Simulation summary

1. BaPbF6 (space group No. 166), under +1.6% of biaxial strain in the (0001) plane: HSE06@PBE calculated gap between filled and empty levels 5.059 eV
2. clausthalite (PbSe), Se-site P (P_Se), 1 in 16: PBEsol calculated gap between filled and empty levels 0.000 eV
3. AlGa3PAs2Sb (space group No. 1), neutral vacant P site (Va_P), 32-atom cell: PBE+D3 calculated gap between filled and empty levels 0.000 eV
4. InGaSbAs (space group P3m1): PBE calculated gap between filled and empty levels 0.000 eV